Calculated properties

[DD-r2SCANH] monoclinic Sc4S2TeSeH4 (C2/m, No. 12): computed band gap = 1.69 eV
[PET-OMAD-S (machine-learned potential)] CaMgAgGa (F-43m): lowest optical phonon at the zone centre (negative if imaginary) = 81.91 cm⁻¹
[HSE06] monoclinic PbZn3Se2STe (Cm, No. 8): computed smallest direct gap = 2.471 eV
[optB86b-vdW] LaTiCu2Ga (I-4m2): volume = 18.4 Å³ per atom
[r2SCAN] cubic Cu7Si (Fm-3m, No. 225), under uniaxial strain of +1% in the [110] direction: density of states within about 0.2 eV of the Fermi level = 0.255 states/eV per atom, energy relative to the unstrained cell = 0.604 meV/atom, uniaxial stress, positive in tension = 1.626 GPa
[DD-PBE0] SiAsH (P3m1): computed smallest direct gap = 3.670 eV
[rVV10] monoclinic Sn2SO2 (Cm, No. 8) (remark: doubtful: the cell and its end members may not have kept one structure): energy of mixing from Sn2O3 and Sn2S3 in the C2/m structure = 46.86 meV/atom
[PBEsol] orthorhombic ScZnAu4 (Cmmm, No. 65): volume = 17.0 Å³ per atom
[r2SCAN+rVV10] trigonal Pt4Se3S5 (P3m1, No. 156): computed smallest direct gap = 0.728 eV
[HSE06] tetragonal ZrV2B2 (I4/mmm, No. 139): density of states within about 0.2 eV of the Fermi level = 0.309 states/eV per atom
[PBEsol] orthorhombic BeZn3S4 (Amm2, No. 38): electron effective mass = 0.22 electron masses
[SOGGA] BaCoAsO6 (P312), on the lattice of BaRhAsO6 (remark: without LO-TO splitting): highest zone-center phonon = 666 cm⁻¹
[PBEsol] tetragonal ZrNbCB (P4/mmm, No. 123): formation energy = -0.62 eV per atom
[r2SCAN+rVV10] trigonal CaCu2AgZn2 (P-3m1, No. 164): volume = 17.0 Å³ per atom
[HSE06] Cs2AuCl (P4/mmm): computed band gap = 2.55 eV
[HSE03] orthorhombic Ti3C2N (Immm, No. 71): density of states within about 0.4 eV of the Fermi level = 0.209 states/eV per atom